Calculated properties

With r²SCAN, we obtain for the (100) face of tetragonal intermetallic TiRh<sub>2</sub>Al (I4/mmm) (8.2 Å thick film) a workfunction of 4.43 eV.
With optB86b-vdW, we obtain for the (10-10) face of rhombohedral Bi<sub>2</sub>SbTe (R-3m) (8.0 Å thick film) a workfunction of 4.45 eV.
Calculations on the (110) surface of Ta3Ru4Al (P4/mmm) (6.5 Å film) with GGA-PBEsol yield a workfunction of 4.72 eV.
With rev-vdW-DF2, we obtain for a neutral Se-on-S antisite (site 2 of 3) in a sheet of NbWS3Se (36-atom cell) (remark: doubtful) a workfunction of 5.91 eV.
Calculations on the (001) face of tetragonal MgNi<sub>4</sub>As<sub>2</sub> (magnesium nickel arsenide) (P4<sub>2</sub>/mnm) (3.7 Å thick film) with r²SCAN yield a workfunction of 4.54 eV.
With GGA-PBEsol, we obtain for the (010) face of monoclinic intermetallic Ba<sub>3</sub>Au<sub>4</sub>Cu<sub>2</sub> (C2/m) (4.6 Å thick film) a workfunction of 3.40 eV.
Calculations on the (010) surface of WMoGe4 (Cmmm) (12.3 Å film) with GGA-PBEsol yield a workfunction of 4.48 eV.
Calculations on a neutral Ta-on-W antisite (site 1 of 2) in a sheet of Ta2W2MoS10 (30-atom cell) with rev-vdW-DF2 yield a workfunction of 5.94 eV.
Calculations on the (10-10) face of hexagonal intermetallic La<sub>3</sub>Rh<sub>2</sub>In<sub>3</sub> (P-62m) (19.8 Å thick film) with SCAN+rVV10 yield a workfunction of 2.63 eV.
With r²SCAN, we obtain for Heusler InPd₂Er(110) surface (9.4 Å slab) a workfunction of 3.60 eV.
With rev-vdW-DF2, we obtain for the (11-20) face of hexagonal intermetallic BaZnGa (P6<sub>3</sub>/mmc) (4.4 Å thick film) a workfunction of 2.99 eV.
With GGA-PBEsol, we obtain for the (001) face of tetragonal intermetallic CaNi<sub>4</sub>Sn<sub>6</sub> (I-42m) (14.0 Å thick film) a workfunction of 4.37 eV.
Calculations on the (100) face of orthorhombic ZrIrAs (zirconium iridium arsenide) (Imm2) (6.2 Å thick film) with r²SCAN yield a workfunction of 4.20 eV.
With GGA-PBEsol, we obtain for the (001) face of orthorhombic LaRhSi<sub>2</sub> (lanthanum rhodium silicide) (Cmcm) (8.4 Å thick film) a workfunction of 3.88 eV.
With GGA-PBEsol, we obtain for the (11-20) face of hexagonal Ba<sub>2</sub>PdCuP<sub>2</sub> (barium palladium copper phosphide) (P-6m2) (6.2 Å thick film) a workfunction of 3.12 eV.
With GGA-PBEsol, we obtain for the (110) face of tetragonal intermetallic Fe<sub>3</sub>CoNi (P4mm) (3.5 Å thick film) a workfunction of 4.70 eV.
With r²SCAN, we obtain for a (10-10)-oriented film of intermetallic Ti<sub>3</sub>In<sub>3</sub>Al<sub>2</sub> (≈13-Å-thick layer with the outermost Al substituted by Sn, indices in the ordered crystal's lattice basis) a workfunction of 4.12 eV.
With mTASK, we obtain for the (11-20) face of trigonal intermetallic RhPt<sub>2</sub>Ga<sub>2</sub> (P-3m1) (8.2 Å thick film) a workfunction of 4.44 eV.
Calculations on the (101) face of tetragonal intermetallic RhAuIn<sub>4</sub> (P4/mmm) (11.1 Å thick film) with GGA-PBEsol yield a workfunction of 4.10 eV.
With HSE12s, we obtain for the (001) face of monoclinic intermetallic CaMg<sub>2</sub>Cu<sub>2</sub> (C2/m) (10.0 Å thick film) a workfunction of 3.30 eV.
Calculations on the (110) surface of Zr2ZnIn (P4/mmm) (8.6 Å film) with HSE06 yield a workfunction of 3.81 eV.
Calculations on the (11-20) face of rhombohedral BaNi<sub>2</sub>Ge (barium nickel germanide) (R-3m) (8.2 Å thick film) with HSE06 yield a workfunction of 2.84 eV.
Calculations on the (100) face of monoclinic intermetallic In<sub>8</sub>Sn<sub>3</sub> (C2/m) (10.2 Å thick film) with GGA-PBEsol yield a workfunction of 3.94 eV.
Calculations on the (110) face of cubic intermetallic La<sub>2</sub>IrPd (Fm-3m) (10.1 Å thick film) with GGA-PBEsol yield a workfunction of 2.71 eV.